formula & symmetry & system & method & calculated energy band gap [eV] \\
\hline
W3Se2Te4 & P-6m2 & -2.4% uniaxial strain along [0001], other dimensions held & rVV10 & 0.38 \\
Y$_{2}$Rh & R$\bar{3}$m & on the lattice of La2Rh & AM05+SOC & 0.00 \\